BiLi2NaI6 in R3 was studied in PBEsol, where its minimum optical phonon frequency ω_min at the Γ point (imaginary modes negative) equals 37.46 cm-1, its one-third of the trace of the high-frequency dielectric tensor equals 5.221, its direction-averaged n(0) equals 2.285 and its birefringence n_∥ − n_⊥ relative to the optic axis equals -0.035.
Fe2YGeSi in I4mm (biaxial ε_∥ = +1.5%, (001) plane) was studied in r2SCAN (remark: doubtful: it relaxed to a cell whose proportions differ from the given one's by over 8%), where its minimum optical phonon frequency ω_min at the Γ point (imaginary modes negative) equals 118.1 cm-1.
Within r²SCAN+D4, CdCaOSe in P6_3mc is found to have a minimum optical phonon frequency ω_min at the Γ point (imaginary modes negative) of 45.13 cm-1, a one-third of the trace of the high-frequency dielectric tensor of 5.100 and a direction-averaged n(0) of 2.258.
Within r2SCAN, CrB-type scandium monosilicide in Cmcm (-3% strain along the [010] axis, no transverse cell relaxation) is found to have a minimum optical phonon frequency ω_min at the Γ point (imaginary modes negative) of 203.6 cm-1.
Within PBEsol, Al2Ga4Sb3As3 in P-4m2 is found to have a minimum optical phonon frequency ω_min at the Γ point (imaginary modes negative) of 39.26 cm-1.
Within PBEsol, InZnRh2 in P4/mmm is found to have a minimum optical phonon frequency ω_min at the Γ point (imaginary modes negative) of 134.2 cm-1.
SnLi2MgTe4 in I-4 (P = 1 GPa) was studied in WC, where its minimum optical phonon frequency ω_min at the Γ point (imaginary modes negative) equals 34.91 cm-1.
Within PBEsol, Ga7PAs6 in I-4m2 is found to have a minimum optical phonon frequency ω_min at the Γ point (imaginary modes negative) of 48.16 cm-1.
PtNiNb6 in Pm-3 was studied in HSE06, where its minimum optical phonon frequency ω_min at the Γ point (imaginary modes negative) equals 75.16 cm-1.
YIn2GaN4 in P-42m (on the lattice of YScIn2N4) was studied in r2SCAN, where its minimum optical phonon frequency ω_min at the Γ point (imaginary modes negative) equals 122.3 cm-1.
lonsdaleite elemental silicon (biaxial ε_∥ = +1%, (11-20) plane) was studied in PBEsol, where its minimum optical phonon frequency ω_min at the Γ point (imaginary modes negative) equals 97.63 cm-1.
Within r2SCAN, Zn3CaS2Se2 in R3m is found to have a minimum optical phonon frequency ω_min at the Γ point (imaginary modes negative) of 13.91 cm-1, a one-third of the trace of the high-frequency dielectric tensor of 5.366 and a direction-averaged n(0) of 2.316.